Simulation summary

excess carbon atom in a-Ru37Ta37N26, in one cell, at the most stable site, with nearby atoms Ru 2.04, Ta 2.15, Ru 2.17, Ta 2.18, Ta 2.20, Ta 2.29 Å away, without zero-point energy
functional: RPBE on rescaled r2SCAN geometries
remark: not checked against measurements; a learned potential made the glass
per-atom solution energy at the ground-state site, relative to diamond: -0.28 eV

ordered Hf0.5Zr0.5O2 [Pc], complex formed by an Y atom occupying a Hf lattice site and a C atom occupying an O lattice site, polar orthorhombic phase, Hf and Zr in alternate (001) planes, charge -1, at a 4-fold site of O, C1 symmetry, local vibrational mode: the only one, an asymmetric Zr-C-Hf stretch
functional: r2SCAN
remark: its lab check passed, but had no case like this
harmonic isotopic shift Δν relative to ¹²C on ¹³C labeling of the defect's C atom: -26.8 cm-1

protolytic elimination of HCl from WHCl4 + H2 to form WH2Cl3 in the gas phase
functional: ωB97M-V//ωB97X-D3(BJ) (ωB97X-V for some structures)
Eckart tunneling correction factor for the highest transition state at 100 °C: 1.5
Eckart tunneling correction factor for the highest transition state at 200 °C: 1.3
Eckart tunneling correction factor for the highest transition state at 300 °C: 1.2
Eckart tunneling correction factor for the highest transition state at 400 °C: 1.1

wet chemical oxidation of the Si-Ge bond in SiGe (cluster model SiH2(GeH3)-GeH3) by aqueous Cl2, 3 extra explicit waters, c(etchant) = 1 mol/L, oxidation in one step
functional: r2SCAN-D4/SMD//B3LYP-D4
remark: this method missed its lab check
Gibbs free energy of the reactant complex relative to the separated reactants at 25 °C: 29.4 kJ/mol
transition-state free energy relative to infinitely separated reactants at 25 °C (Si–Cl and Ge–Cl bonds form as Si–Ge and Cl–Cl bonds break): 68.4 kJ/mol
G(product complex) − G(separated reactants) at 25 °C: -306.8 kJ/mol